Calculated properties

near-interface N_O in an a-HfO2/a-InGa3Zn2O8 stack, 0.6 Å from interface 1 in a-InGa3Zn2O8, coordinated by 1 Ga, 1 Hf and 1 Zn | DFT-HSE06 (remark: one site in one model) | spin-only total magnetic moment of the supercell, charge state +3: 0.00 μB | closest-neighbor bond length of the N atom, to O, charge state +3: 1.416 angstrom | q_IAO(N), charge state +3: -0.23 e
near-interface N_O in an a-HfO2/a-In3GaZn2O8 stack, 0.5 Å from interface 1 in a-In3GaZn2O8, coordinated by 1 Ga, 1 Hf and 1 Zn | DFT-HSE06 (remark: one site in one model) | spin-only total magnetic moment of the supercell, charge state +5: 0.00 μB | closest-neighbor bond length of the N atom, to O, charge state +5: 1.229 angstrom | q_IAO(N), charge state +5: 0.32 e
an O vacancy near the interface of amorphous SiO2 on β-Ga2O3(-201), 5.7 Å into the amorphous SiO2 from interface 1, at a site bonded to 2 Si | DFT-HSE06 (remark: one site in one model) | spin-only total magnetic moment of the supercell, charge state 0: 0.00 μB | smallest Si-Si interatomic distance across the vacant site (charge state 0): 2.43 angstrom
vacancy on an O site with S incorporated, near the interface of SiO2 on Si(001) (structure model 2), 0.8 Å from interface 1 on the Si side | DFT-HSE06 (remark: one site in one model) | spin-only total magnetic moment of the supercell, charge state 0: 0.00 μB | closest-neighbor bond length of the S atom, to Si, charge state 0: 2.145 angstrom | q_IAO(S), charge state 0: -0.39 e
•N≡Si2Ga dangling bond with an added F, near the interface of Si3N4 on polar-face Al0.25Ga0.75N, 1.3 Å into amorphous Si3N4 from interface 1 (metal-polar Al0.25Ga0.75N(0001)/Si3N4) | DFT-HSE06 (remark: one site in one model; the passivant doesn't stay bonded at the defect; the defect moves or rebonds away from this site) | spin-only total magnetic moment of the supercell, charge state -2: 0.00 μB | closest-neighbor bond length of the F atom, to Al, charge state -2: 1.929 angstrom | q_IAO(F), charge state -2: -0.52 e
substitutional carbon (C_O) with additional fluorine near the a-HfO2/a-InGaZnO4 heterointerface, a-InGaZnO4 side of interface 1, d = 6.1 Å | DFT-HSE06 (remark: one site in one model) | spin-only total magnetic moment of the supercell, charge state +4: 1 μB | max. Hirshfeld spin per atom (C, q = +4): 0.50 μB
an O vacancy with added SH near the interface of amorphous SiO2 on amorphous InGaZnO4, 1.3 Å into the amorphous InGaZnO4 from interface 1 | DFT-HSE06 (remark: one site in one model; the passivant doesn't stay bonded at the defect) | spin-only total magnetic moment of the supercell, charge state +2: 1 μB | max. Hirshfeld spin per atom (S, q = +2): 0.72 μB
near-interface N_O in an a-Al2O3/a-InGaZn4O7 stack, 6.4 Å from interface 1 in a-InGaZn4O7, coordinated by 1 Ga, 1 In and 2 Zn | DFT-HSE06 (remark: one site in one model) | spin-only total magnetic moment of the supercell, charge state -1: 0.00 μB | closest-neighbor bond length of the N atom, to Ga, charge state -1: 1.922 angstrom | q_IAO(N), charge state -1: -1.18 e
one H atom on free-standing monolayer h-BN with a four-atom hole (one N and its three neighbours) whose 6 rim atoms each carry one H, where it lands | RPBE-D3(0) on r2SCAN+rVV10 geometries | total spin moment Ms: 1 μB
(V_O + 2F) defect near the interface of HfSiO4 with the Si(001) substrate, a-HfSiO4 region, 0.4 Å from interface 1 (top face of Si(001) facing HfSiO4) | DFT-HSE06 (remark: one site in one model) | spin-only total magnetic moment of the supercell, charge state 0: 0.00 μB
regular Si-Si bond with an added H atom near the SiO2/Si0.75Ge0.25(001) interface, Si0.75Ge0.25 strained to Si, 1.5 Å deep in Si0.75Ge0.25, measured from interface 1 | DFT-HSE06 (remark: one site in one model; the passivant doesn't stay bonded at the defect; the defect moves or rebonds away from this site) | spin-only total magnetic moment of the supercell, charge state 0: 1 μB | closest-neighbor bond length of the H atom, to Ge, charge state 0: 1.578 angstrom | q_IAO(H), charge state 0: -0.06 e | max. Hirshfeld spin per atom (Ge, q = 0): 0.41 μB
a regular O atom (as a self-trapping site) near the interface of amorphous Al2O3 on amorphous InGa3Zn2O8, 1.9 Å into the amorphous Al2O3 from interface 2, at a site bonded to 2 Al | DFT-HSE06 (remark: one site in one model) | spin-only total magnetic moment of the supercell, charge state +1: 1 μB | max. Hirshfeld spin per atom (O, q = +1): 0.48 μB
C dangling bond with three Si neighbors and an added Cl atom near the 4H-SiC(0001)/Al2O3 interface, 1.1 Å inside 4H-SiC from interface 2, Al2O3/4H-SiC on the (000-1) C face | DFT-HSE06 (remark: one site in one model; the passivant also bonds to other atoms) | spin-only total magnetic moment of the supercell, charge state 0: 0.00 μB | closest-neighbor bond length of the Cl atom, to C, charge state 0: 1.772 angstrom | q_IAO(Cl), charge state 0: 0.26 e
W on Ga's site with added H near the interface of amorphous Al2O3 on β-Ga2O3(-201), interface 1, 0.3 Å deep in β-Ga2O3 | DFT-HSE06 (remark: one site in one model) | spin-only total magnetic moment of the supercell, charge state +1: 1 μB | max. Hirshfeld spin per atom (W, q = +1): 0.76 μB
an N vacancy near the interface of Si3N4 on GaN(1-100), 1.6 Å into the GaN from interface 2, at a site bonded to 4 Ga | DFT-HSE06 (remark: one site in one model; a charge may be bound only by the small cell) | spin-only total magnetic moment of the supercell, charge state -3: 0.00 μB | smallest Ga-Ga interatomic distance across the vacant site (charge state -3): 2.35 angstrom
Ge vacancy near the relaxed Si0.25Ge0.75(001)/SiO2 interface, 9.0 Å into Si0.25Ge0.75 from interface 2, local environment 3 Ge + 1 Si | DFT-HSE06 (remark: one site in one model) | spin-only total magnetic moment of the supercell, charge state -4: 0.00 μB | smallest Ge-Ge interatomic distance across the vacant site (charge state -4): 2.99 angstrom
interstitial H near the interface of HfO2/SiO2 on Si0.75Ge0.25(001) strained to Si, 1.4 Å into the amorphous SiO2 from interface 1, the upper (001) face of Si0.75Ge0.25 against SiO2, bonded to 2 Si at charge +1, bonded to 1 Si at charge -1 | DFT-HSE06 (remark: one site in one model; its rebonding leaves an atom further out short of a bond) | spin-only total magnetic moment of the supercell, charge state 0: 1 μB | closest-neighbor bond length of the H atom, to Si, charge state 0: 1.487 angstrom | q_IAO(H), charge state 0: -0.16 e | max. Hirshfeld spin per atom (Si, q = 0): 0.48 μB
O-vacancy defect with NH added, near the a-HfO2/a-Al2O3 heterointerface, a-Al2O3 side of interface 1, d = 0.1 Å | DFT-HSE06 (remark: one site in one model) | spin-only total magnetic moment of the supercell, charge state 0: 0.00 μB
an adatom of Sc on free-standing monolayer 2H-MoSe2 | DFT-HSE06 (remark: the same atoms are lower as another defect; such sites, shapes and spins missed their lab check) | total magnetic moment (spin only) in charge state +2: 1 μB | distance from Sc to the nearest Se atom, charge state q = +2: 2.61 angstrom | vertical distance of Sc above the outermost atomic plane, charge +2: 1.74 angstrom | atomic charge of Sc by Bader partitioning, total charge +2: 1.48 e | total magnetic moment (spin only) in charge state +1: 2 μB | distance from Sc to the nearest Se atom, charge state q = +1: 2.62 angstrom
interstitial O near SiO2-covered polar faces of GaN, 6.2 Å into the amorphous SiO2 from interface 1, the Ga face, (0001), of GaN against SiO2, bonded to 1 O + 1 Si at charge +1, bonded to 1 Ga + 1 Si at charge -2 | DFT-HSE06 (remark: one site in one model) | spin-only total magnetic moment of the supercell, charge state 0: 0.00 μB | nearest-neighbour distance of the O atom (O–O), q = 0: 1.452 angstrom | q_IAO(O), charge state 0: -0.49 e
O vacancy with added 2 F near the interface of nitrided SiO2 on the polar faces of 4H-SiC, 0.6 Å from interface 2 on the nitrided amorphous SiO2 side, C face (000-1) of 4H-SiC | DFT-HSE06 (remark: one site in one model; its rebonding leaves an atom further out short of a bond; its depth differs with its charge) | spin-only total magnetic moment of the supercell, charge state -1: 1 μB | max. Hirshfeld spin per atom (C, q = -1): 0.60 μB
Hf on Si's site near the interface of monoclinic HfO2(001) on amorphous SiO2, at a depth of 6.3 Å in amorphous SiO2 from interface 2, 4-fold coordinated by O | DFT-HSE06 (remark: one site in one model) | spin-only total magnetic moment of the supercell, charge state 0: 0.00 μB | closest-neighbor bond length of the Hf atom, to O, charge state 0: 1.915 angstrom | q_IAO(Hf), charge state 0: 1.69 e
P_Se in freestanding 1L WSe2 (2H phase, biaxial strain ε = +2%) | DFT-HSE06 (remark: such sites, shapes and spins missed their lab check) | total magnetic moment (spin only) in charge state -1: 0.0 μB | distance from P to the nearest W atom, charge state q = -1: 2.45 angstrom | atomic charge of P by Bader partitioning, total charge -1: -0.64 e
interstitial-type Ag defect near the boundary of non-crystalline HfO2 on non-crystalline InGaZn4O7, 3.7 Å into amorphous InGaZn4O7 from interface 2, bonded to 4 O at charge +5 and to 3 O + 3 Zn at charge +1 | DFT-HSE06 (remark: one site in one model; the defect moves or rebonds away from this site; its depth differs with its charge) | spin-only total magnetic moment of the supercell, charge state +2: 1 μB | closest-neighbor bond length of the Ag atom, to O, charge state +2: 2.077 angstrom | q_IAO(Ag), charge state +2: 1.06 e | max. Hirshfeld spin per atom (Ag, q = +2): 0.47 μB
missing Ge atom close to the GeO2/Ge(001) heterointerface, at a depth of 0.1 Å in amorphous GeO2 from interface 2, with 1 Ge and 3 O nearest neighbors | DFT-HSE06 (remark: one site in one model; the carrier is trapped on other atoms nearby) | spin-only total magnetic moment of the supercell, charge state +1: 1 μB | minimum O-Ge distance across the vacancy (q = +1): 1.75 angstrom | max. Hirshfeld spin per atom (Ge, q = +1): 0.38 μB
V_O near the interfaces of an Al2O3/SiO2 bilayer on Si(001), lower Si(001) face, interface 4 with a-SiO2, site 2.6 Å into the SiO2, bonded to 2 Si | DFT-HSE06 (remark: one site in one model; the defect moves or rebonds away from this site) | spin-only total magnetic moment of the supercell, charge state +2: 0.00 μB | smallest Si-Si interatomic distance across the vacant site (charge state +2): 3.87 angstrom
H interstitial defect near the HfO2–GaN(0001) interface, GaN side of interface 2, 5.1 Å in, N face (000-1) against HfO2, bonds to 1 N when q = +1, to 3 Ga when q = -1 | DFT-HSE06 (remark: one site in one model) | spin-only total magnetic moment of the supercell, charge state 0: 1 μB | q_IAO(H), charge state 0: 0.05 e | max. Hirshfeld spin per atom (H, q = 0): 0.35 μB
one NO molecule on free-standing graphene with a six-atom hole (one ring) whose 6 rim atoms are replaced by N, in its physisorption well | rev-vdW-DF2 on r2SCAN+rVV10 geometries (remark: the spin state depends on the k-mesh) | total spin moment Ms: 0.49 μB
oxygen vacancy with incorporated fluorine near the interface between amorphous La2O3 and the amorphous SiO2 beneath it, a-La2O3 side of interface 1, d = 3.1 Å | DFT-HSE06 (remark: one site in one model) | spin-only total magnetic moment of the supercell, charge state 0: 1 μB | closest-neighbor bond length of the F atom, to La, charge state 0: 2.343 angstrom | q_IAO(F), charge state 0: -0.49 e | max. Hirshfeld spin per atom (La, q = 0): 0.20 μB
substitutional nitrogen (N_O) with additional hydrogen near the a-Al2O3/a-InGaZnO4 heterointerface, a-Al2O3 side of interface 1, d = 2.7 Å | DFT-HSE06 (remark: one site in one model) | spin-only total magnetic moment of the supercell, charge state 0: 0.00 μB
one S atom on free-standing monolayer 1H-MoS2 with two S vacancies, one in each face and as close as they can be, at the TS for diffusion through the layer | rev-vdW-DF2 on r2SCAN+rVV10 geometries (remark: bonds of the sheet break open; changing places with one of the sheet's atoms may be far easier) | total spin moment Ms: 2 μB
interstitial H near the Al2O3/In-terminated InP(001) interface, 0.3 Å into the InP from interface 2, the lower cation-terminated (001) face of InP against Al2O3, bonded to 1 O at charge +1, bonded to 1 O at charge -1 | DFT-HSE06 (remark: one site in one model; the H stays a proton, with its electrons on the stack's own atoms) | spin-only total magnetic moment of the supercell, charge state -1: 0.00 μB | closest-neighbor bond length of the H atom, to O, charge state -1: 0.967 angstrom | q_IAO(H), charge state -1: 0.38 e